| crystal | case | method | remark | AIM atomic charge of the reacting O at the TS geometry [e] | AIM atomic charge of the reacting Si at the TS geometry [e] | AIM atomic charge of the reacting Cl at the TS geometry [e] | AIM atomic charge of the reacting H at the TS geometry [e] |
|---|---|---|---|---|---|---|---|
| amorphous SiO$_{2}$ surface bearing 4.1 OH per square nanometer | etch step (*O)3SiCl + HCl(g) → (*O)2SiCl2 + *OH (HCl breaking the Si-O back bond), at the Si that starts bonded to O at 1.61, O at 1.62, O at 1.64 and Cl at 2.04 Å, whose 1.64 Å bond breaks, 1.45 nm² cell | r²SCAN+rVV10 | one patch of a glass that a learned potential made; one site of one small amorphous model; the reference surface relaxed to a lower form; the surface is metastable, as it has a lower form; charges from the smooth valence density | -1.55 | 3.11 | -0.68 | 0.66 |